Calculated properties

At the r2SCAN+rVV10 level, Sc4Se3S (R-3m) shows a net spin moment of 0.00 μ_B/atom.
At the r2SCAN level, orthorhombic Ca3BC17 (Amm2, #38) shows a net spin moment of 0.00 μ_B/atom.